r²SCAN predicts that O vacancy with 2 added F atoms near the amorphous HfO₂/amorphous In₃GaZn₂O₈ interface (within non-crystalline HfO₂, 0.1 Å from interface no. 1) (remark: one site in one model; one charge is only metastable; the glass itself may hold the carrier; the same calculation in HSE06 missed its lab check) has a transition level above valence band of amorphous In3GaZn2O8 (+1/0) of -0.35 eV.